DFT results

[r2SCAN ΔSCF on r2SCAN+rVV10 geometries] clean surface of InGaZnO4 in the amorphous phase, In atom (bonded to 3 C, and to O of the surface) of intact adsorbed InEt3, adsorbed at an areal density of 0.86/nm² (remark: not checked against measurements; one small patch, and a learned potential made the glass; at best metastable, as a reacted form is lower): core-level In 3d5/2 binding-energy shift (relative to In bonded to 3 C in gaseous InEt3) = -0.60 eV, initial-state part of the In 3d5/2 shift (relative to In bonded to 3 C in gaseous InEt3) = 0.53 eV, final-state (screening) part of the In 3d5/2 shift (relative to In bonded to 3 C in gaseous InEt3) = -1.13 eV
[PBEsol ΔSCF on r2SCAN+rVV10 geometries] hydroxylated cubic bixbyite In2O3(111) (3.4 bridging OH/nm²), surface In atom (bonded to 5 O, and to N of the adsorbate; 1.2 Å below the adsorbate-free surface's top heavy atom) beside the adsorbed product of the step OH* + aniline → NHPh* + H2O, adsorbed at an areal density of 0.56/nm² (remark: the product may have lower forms): core-level In 3d5/2 binding-energy shift (relative to the substrate's own line) = 0.12 eV
[PBEsol ΔSCF on r2SCAN+rVV10 geometries] bare InP(110), surface In atom (bonded to 3 P, and to O of the adsorbate; 0.5 Å below the adsorbate-free surface's top heavy atom) beside intact adsorbed MeOH, coverage 0.68 per nm² (remark: its lab check passed, but had no case like this): core-level In 3d5/2 binding-energy shift (relative to the substrate's own line) = 0.11 eV
[HSE06 ΔSCF on r2SCAN+rVV10 geometries] hydroxylated α-cristobalite SiO2(101) (single silanols, 4.9 OH/nm²), In atom (bonded to 3 C, and to O of the surface) of intact adsorbed InMe3, adsorbed at an areal density of 0.61/nm² (remark: not checked against measurements): core-level In 3d5/2 binding-energy shift (relative to In bonded to 3 C in gaseous InMe3) = -1.01 eV